Calculations on PbZnSeTe (Pmm2) with r2SCAN+D3(BJ) (remark: doubtful: it includes the strain energy of another functional's geometry) yield a heat of formation of -0.41 eV atom⁻¹.

Calculations on a sheet of HfS2 (+3% uniaxial strain in its plane, at right angles to a shortest lattice vector, other dimensions held) with DFT (PBE) yield an ionisation energy of 6.53 eV.

Calculations on a free-standing 2D crystal of tungsten disulfide (+2% biaxial strain in its plane) with CHGNet 0.3.0 (machine-learned potential) yield a strain energy per atom of 6.330 meV per atom and an avg. in-plane σ_2D (tension > 0) of 1.269 N/m.

With GLLB-SC, we obtain for a free-standing 2D crystal of WMoO6 a m_e* of 0.59 mₑ.

With DFT (PBE), we obtain for CoPtNi6Si4 (Pm) (-0.8% uniaxial strain along [010]) a maximum distance from Co to its first-shell neighbors of 2.832 Å and a mean strain normal to the load axis of 0.371 %.

With DFT-LDA, we obtain for PbSi (I-4m2) an electronic density of states near the Fermi level (within about 0.2 eV) of 0.497 states/eV per atom and a ⟨v_F⟩ of 11.54 10⁵ m/s.

Calculations on a free-standing 2D crystal of CuGaBr4 with DFT (PBE) yield a calculated minimum direct energy gap of 0.475 eV.

Calculations on TaMn2 Laves phase (+0.8% biaxial strain in the (0001) plane) with CHGNet 0.3.0 (machine-learned potential) yield a strain energy per atom of 0.870 meV per atom and a direction-averaged in-plane stress σ_ip (positive for tension) of 1.151 GPa.

Calculations on InAlSb2 (Amm2) with PBE+D3 (remark: doubtful: it includes the strain energy of another functional's geometry) yield a heat of formation of 0.05 eV atom⁻¹.

Calculations on Ga3AlAs4 (P3m1) (at 2 GPa) with GFN1-xTB (tight binding) yield a volume of 22.7 Å^3/atom.

Calculations on AgCu3O2 (R-3m) (at 8 GPa) with DFT (PBEsol) (remark: doubtful) yield a mean clamped-ion dielectric constant of 10.30 and a polarization-averaged long-wavelength refractive index of 3.209.

With DFT (PBEsol), we obtain for Mn2Ni4InGa (R-3m) a unit-cell parameter a of 4.116 Å, a cell length c of 20.36 Å, a theoretical density of 8.825 g cm⁻³ and an average distance from each atom to its closest neighbor of 2.448 Å.

Calculations on CuPt-ordered GaAlAs2 (R3m) (+3.6% biaxial strain in the (0001) plane) with GFN1-xTB (tight binding) yield a strain energy per atom of 20.69 meV per atom and a direction-averaged in-plane stress σ_ip (positive for tension) of 3.833 GPa.

With DFT (PBEsol), we obtain for a free-standing 2D crystal of gallium(II) sulfide a calculated band gap of 2.48 eV.

With DFT (PBEsol), we obtain for MgCoO2 (R-3m) a volume of 9.2 Å^3/atom.

Calculations on Cd3InAlO6 (R3m) (at 10 GPa) with DFT (PBE) (remark: doubtful: the gap is so narrow that the bands may be crossed or inverted) yield a calculated band gap of 0.13 eV.